{"formula": "monoclinic SnGe2Cl6", "sg": "C2/c", "xc": "r2SCAN+rVV10", "calculated least direct gap with spin-orbit coupling [eV]": 3.12}
{"formula": "monoclinic HfHg3Se2Cl6", "sg": "P2_1/c", "xc": "r2SCAN+rVV10", "calculated least direct gap with spin-orbit coupling [eV]": 3.28}